DFT results

Crystal & Symmetry & Case & Functional & Remark & Result \\
\hline
single substitutional Mg impurity in the surface plane of Mo(100) & - & - & r2SCAN+rVV10 on rescaled rev-vdW-DF2 geometries & the same calculation in rev-vdW-DF2 missed its lab check on pure metals & substitution energy (Mg taken from solid Mg, Mo returned to solid Mo) -1.37 eV \\
SiHBr + I⁺ + 2e⁻ channel in the electron ionization of gas-phase SiHBrI & - & - & B2GP-PLYP-D3(BJ)//ωB97X-D3(BJ) & not checked against measurements & thermochemical threshold energy at 0 K 12.23 eV \\
NH adsorbed on Si/Ti-terminated Ti5Si3(0001) & - & periodic surface cell of 1.44 square nanometres & optB88-vdW//rev-vdW-DF2 & not checked against measurements; its magnetic state may differ from rev-vdW-DF2's; the program warned about an electronic state & mean formation energy per adsorbate (2.8 per nm², against NH3(g) and H2(g)) -1.67 eV \\
unimolecular gas-phase decomposition of Rh(OH)3 to Rh(OH)2 + OH & - & - & CCSD(T)//ωB97X-D3(BJ) & not checked against measurements; some of this molecule's thresholds have a large triples correction & bond dissociation energy at 0 K 2.90 eV \\
bare TiN(100) & - & reaction [C4H10N]* + MoO2Cl2 → Cl* + [C4H10N]MoO2Cl* at a full inhibitor layer of butylamine (bound by BuNH2 → C4H10N* + ½ H2; 5.6 per nm²), 1.78 nm² cell & optB88-vdW//r2SCAN+rVV10 & not checked against measurements & reaction energy (from the separated reactants to the adsorbed products) -3.25 eV; reaction energy (from the separated reactants to the separated products) 0.45 eV \\
*AlH(CH3)Cl → *AlH(CH3) + *Cl on the Al/Co-terminated CoAl(110) facet & - & - & harmonic transition-state theory on rev-vdW-DF2 & this method missed its lab check on barriers & log10 of the forward rate constant in s⁻¹ (200 °C) 11.9; log10 of the forward rate constant in s⁻¹ (300 °C) 12.0; log10 of the forward rate constant in s⁻¹ (400 °C) 12.0; log10 of the backward rate constant in s⁻¹ (300 °C, per site at unit coverages) 9.0; log10 of the reaction probability per collision from the gas (300 °C) 0.0 \\
Ne/1H-MoSe2 (one Ne atom, pristine free-standing monolayer) & - & - & RPBE-D3(0) on r2SCAN+rVV10 geometries & r2SCAN+rVV10 missed its lab check on the few such cases measured; partly strain, at r2SCAN+rVV10's lattice constant & energy relative to the free gas (at the transition state for passing through) 7.28 eV; barrier to pass through the sheet from its physisorption well 7.32 eV; barrier from its well within the opening to the highest point of its way through 0.166 eV \\
reaction BrCl⁺(g) → Br⁺(g) + Cl(g) & - & - & ωB97M-V//ωB97X-D3(BJ) & not checked against measurements & dissociation energy at 0 K 3.08 eV \\
beta-Si3N4 & - & silicon–nitrogen divacancy (V_{Si}–V_{N}), 3-fold Si-coordinated N site, mean distance 1.74 Å, total magnetic moment 0 μB for q = -1 and 1 μB for q = -2, metastable configuration for q = -2 & DD-r2SCAN & a lower electronic state was found; one charge is never the lowest (negative U); one vibration describes it poorly; the carrier changes its orbital on the way; such barriers missed their lab check, and real ones can be far lower & Marcus capture barrier (electron capture at charge -1) 0.10 eV; classical capture barrier from the configuration-coordinate curves (hole capture at charge -2) 0.14 eV; Marcus capture barrier (hole capture at charge -2) 0.00 eV \\
free-standing 1T-PtSe2 monolayer with one Pt atom replaced by vanadium & - & - & HSE06 & - & highest stable charge 0.00 e; lowest stable charge -1 e \\
defect-free O site near the all-amorphous interface of Al2O3 on InGaZn4O7 & - & 1.0 Å into the amorphous InGaZn4O7 from interface 1, total charge +1, reaction: among the atoms of O-H, a step that breaks Zn-O and O-H and forms In-O and O-H & HISS & one path at one site in one model; not checked against measurements & reaction energy (final less initial state) 0.78 eV \\
Si27C18O45H54 supercell representing low-k OSG (SiCOH) with 2 terminal methyls per 3 Si & - & one H2 molecule, in the limiting constriction of one cell, whose centre lies 1.9 Å from the nearest atom of the undistorted network, shortest contact 2.34 Å for H···H & transition-state theory on r2SCAN+rVV10 & not checked against measurements; the glass is a bond-switching model; uncertain by an order of magnitude or more; a real film may be far more permeable & log10 of the permeability in mol/(m s Pa) (that cell's, dilute gas, 25 °C) -13.7; log10 of the permeability in mol/(m s Pa) (that cell's, dilute gas, 200 °C) -13.1; log10 of the permeability in mol/(m s Pa) (that cell's, dilute gas, 400 °C) -12.8 \\
Ag & Fm-3m & interstitial O & RPBE & not checked against measurements & formation energy relative to that of O's most stable site 0.00 eV \\
lanthanum ruthenium silicide LaRu3Si2 & P6/mmm & crystal structure from r2SCAN & r2SCAN+SOC & - & ballistic conductance per area (across the (0001) plane) 0.286 ×10¹⁵ S/m²; ballistic conductance per area (across the (10-10) plane) 0.158 ×10¹⁵ S/m²; ballistic conductance per area (across the (11-20) plane) 0.156 ×10¹⁵ S/m²; ballistic conductance per area (across the (10-11) plane) 0.272 ×10¹⁵ S/m² \\
Al3Sc & Pm-3m & Li on Sc's site, rich limits set by the pure elements or spontaneous vacancies, ignoring other compounds & r²SCAN & not checked against measurements & solution energy (Al-rich, Li from bulk Li) -0.25 eV; solution energy (Sc-rich, Li from bulk Li) 1.71 eV \\
YSi & Cmcm & randomly placed Y vacancies, 6.2 per 100 lattice sites, or 12% of the Y sites & PBEsol & - & root-mean-square displacement of the atoms from their lattice sites 0.06 Å; largest principal strain against the perfect crystal at equal volume (in any cell, uncertain by up to 2 points) 0.5 % \\
reduced-density amorphous InGaZnO4 (ρ = 5.24 g cm⁻³) & - & O atom (bonded to 1 In and 3 Zn at 1.97 to 2.22 Å), defect-free quenched configuration #8 & LAK on r2SCAN geometries & such values missed their lab check; a learned potential made the glass & quadrupole coupling C_Q of ¹⁷O -1.78 MHz \\
the reaction Al(CH3)Cl2* → Al(CH3)Cl* + Cl* on Al-terminated RuAl(100) & - & - & r2SCAN+rVV10//rev-vdW-DF2 & the same calculation in rev-vdW-DF2 missed its lab check & activation barrier from the adsorbed reactant 0.66 eV; energy of the transition state relative to the gas-phase reactant -1.65 eV \\
a-In–Ga–Zn–O with cation ratio In:Ga:Zn = 5:1:3 & - & O atom (bonded to 2 In, 1 Ga and 1 Zn; 3.73 Å from the defect) at an O vacancy (charge +2; the missing O was bonded to 3 In; nearest metals In at 2.1 Å, In at 2.4 Å, In at 2.5 Å, Ga at 3.1 Å and Zn at 3.5 Å) & r²SCAN & such values missed their lab check; a learned potential made the glass & quadrupole coupling C_Q of ¹⁷O -2.09 MHz; field-gradient asymmetry η 0.89 \\
NbAs & I41md & slip by [010] on (001), between atomic planes 1.97 Å apart & r²SCAN & - & slip vector length 3.458 Å \\
zinc oxide ZnO & - & Cr replacing Zn, charge +2, spin 1, about C3v symmetry, nucleus: Zn with 4 O at 1.94 to 2.11 Å, 3.27 Å from the atom with the most spin, mean of 9 alike & PBEsol on HSE06 geometries & the isotropic part lacks core polarization & isotropic ⁶⁷Zn hyperfine coupling a 4.30 MHz; axial ⁶⁷Zn hyperfine coupling b (A∥ = a + 2b) 0.27 MHz \\
titanium aluminum nitride TiAlN2 & I4_1/amd & W at an interstitial site, ordered alloy & optB86b-vdW on r2SCAN geometries & not checked against measurements; it pushes an atom of Al off its site & solution energy (against bulk W) 10.02 eV \\
tantalum nitride TaN & P-6m2 & vacancy-mediated migration of Ru, substituting for Ta, as a complex with a vacant Ta site & optB86b-vdW on r2SCAN geometries & not checked against measurements & solute-vacancy binding energy (positive if they attract) 1.21 eV \\
orthorhombic Pca2₁ Hf0.5Zr0.5O2 & - & biaxially strained (-1%) (101) film, one Hf16Zr16O64 special quasi-random supercell, monodomain state, direction 1 the long axis and direction 3 the polar axis, with P measured from fluorite & LDA & not checked against measurements & piezoelectric constant d33,f of a clamped film (along its normal) -3.86 pm/V \\